{"compound": "wurtzite-stannite Cu2HgSiS4", "system": "Te atom occupying a Si lattice site, 1 in 4", "method": "HSE", "ΔE_sub [eV]": 3.99}
{"compound": "thortveitite-type scandium disilicate", "system": "Na atom occupying a Sc lattice site, 1 in 6", "method": "PET-OMat-S (machine-learned potential)", "ΔE_sub [eV]": 8.25}
{"compound": "Ba2GeAs2", "space_group": "P21/c, #14", "system": "Se atom occupying an As lattice site (site 2 of 2), 1 in 16", "method": "r²SCAN", "ΔE_sub [eV]": -0.76}
{"compound": "Mo3Al2C", "space_group": "P4132, #213", "system": "vanadium atom occupying a Mo lattice site, 1 in 12", "method": "r²SCAN", "ΔE_sub [eV]": -0.74}
{"compound": "Ca3Co2O6", "space_group": "R-3c", "system": "Pt substituting for Co (site 1 of 2), 1 in 8", "method": "r²SCAN", "ΔE_sub [eV]": 2.13}
{"compound": "Sc2S3 (scandium(III) sulfide)", "system": "Bi atom occupying a S lattice site (3-fold site) in a sheet, 1 in 21", "method": "SevenNet-l3i5 (machine-learned potential)", "ΔE_sub [eV]": 2.91}
{"compound": "SrIn2SnO6", "space_group": "R3", "system": "Ga substituting for Sn, 1 in 4", "method": "GGA-PBEsol", "ΔE_sub [eV]": 1.94}
{"compound": "Mg3Cd2HgS6", "space_group": "Cm, #8", "system": "Au atom occupying a Cd lattice site (site 2 of 2), 1 in 6", "method": "LDA", "remark": "doubtful: it includes the strain energy of another functional's geometry", "ΔE_sub [eV]": 2.42}